Calculated properties

CsNaMnSe3 (cesium sodium manganese selenide) in P21/m, monoclinic by r²SCAN+rVV10 => volume magnetization μ_0M 0.20 T, spin polarization of the density of states at the Fermi level 100 %